Computed values

formula & functional & remark & EWF [eV] \\
\hline
amorphous Al$_{2}$O$_{3}$ with a TaW metal gate & DFT (r2SCAN) & a learned potential made the glass; this method failed a lab check: effective work function on HfO₂ & 3.752 \\